Computed values

monoclinic SnGe<sub>3</sub>Se<sub>3</sub>Te (space group No. 6) | rev-vdW-DF2 | theoretical largest E<sub>g</sub> near the Fermi energy: 0.473 eV | theoretical energy of the lowest unoccupied state relative to the highest occupied state: 0.473 eV
orthorhombic NbTa<sub>3</sub>C<sub>4</sub> (space group No. 65), Cl<sub>C</sub> defect (next to 1 Nb and 5 Ta), 1/16 substitution | DFT (PBE) | DOS within ~0.4 eV of E<sub>F</sub>: 0.356 states/eV per atom
(1 1 1) L12 AlZr<sub>3</sub> surface, d<sub>slab</sub> = 10.0 Å | EAM (force field) | surface energy γ: 1.2 J/m2
(0 1 0) orthorhombic SnCa<sub>2</sub>Ge surface (space group No. 38), d<sub>slab</sub> = 9.3 Å | DFT (r2SCAN) | surface energy γ: 1.0 J/m2